Within ωB97M-V//r2SCAN+rVV10, the reaction MeSO3H → O3SMe* + H* (by O-H scission, opening one of the surface's Si-O bonds; MeSO3H = methanesulfonic acid) on methyl-terminated amorphous SiO$_{2}$ with residual OH (2.8 Si-CH$_{3}$ and 1.4 OH per nm²), a model of SiOCH (1.45 nm² supercell) (remark: r2SCAN+rVV10 missed its lab check on barriers; one patch of a glass that a learned potential made; the slab may have a lower form) is found to have an activation barrier (from the adsorbed state) of 1.47 eV and a transition-state energy (relative to the separated reactants) of 0.46 eV.
The reaction PH2* → PH* + H* (decomposition of an adsorbed fragment; the group's H moves to a surface Si atom that is two bonds from its site, and its P atom bonds to a surface Si atom that is two bonds from its site) at the two atoms of one dimer (Si-PH2 and Si-H) on otherwise clean Si(001)-2×1 at ε∥ = −3.0% (2.22 nm² surface cell) was studied in r2SCAN+rVV10 (remark: this method missed its lab check on barriers; a bare dimer is flat rather than buckled in some state), where its activation barrier equals 0.86 eV and its reverse barrier equals 1.27 eV.